First-principles data

Compound  Symmetry  Case  Theory  Result
monoclinic Be₄Si₃CN₈  C2, no. 5  uniaxial strain ε = -3.6% along [001]  r²SCAN  longest Be–X distance (X = first-shell neighbor) 1.895 Å; average lateral strain 0.734 %
triclinic BeCdGeS₃O  P1, no. 1  biaxial ε∥ = +2%, (010) plane  r²SCAN  longest Be–X distance (X = first-shell neighbor) 1.581 Å; lattice strain Δd/d0 of the (010) planes -1.557 %
monoclinic Be₂Sn₂PAs₃  C2, no. 5  biaxial ε∥ = +3%, (001) plane  HSE06  longest Be–X distance (X = first-shell neighbor) 2.332 Å; lattice strain Δd/d0 of the (001) planes -1.813 %
BeCu2BrCl3  Cm  -1.6% biaxial strain in the (010) plane  HSE06  longest Be–X distance (X = first-shell neighbor) 2.198 Å; lattice strain Δd/d0 of the (010) planes 1.537 %